TlPd2S3 [P-3m1] was studied in r2SCAN, where its nearest-neighbour bond length d(Pd–S) equals 2.36 Å and its nearest-neighbour bond length d(Tl–Pd) equals 3.09 Å.
KCrP2O5S2 [C2] was studied in r2SCAN, where its nearest-neighbour bond length d(P–O) equals 1.51 Å, its nearest-neighbour bond length d(Cr–O) equals 1.98 Å, its nearest-neighbour bond length d(P–S) equals 2.02 Å and its nearest-neighbour bond length d(K–O) equals 2.75 Å.
Zr<sub>4</sub>Rh<sub>7</sub>Si<sub>6</sub> [Im-3m] was studied in r2SCAN, where its nearest-neighbour bond length d(Rh–Si) equals 2.47 Å and its nearest-neighbour bond length d(Zr–Rh) equals 2.84 Å.
Within r2SCAN, Sr2Sn [Fm-3m] is found to have a nearest-neighbour bond length d(Sr–Sn) of 3.47 Å.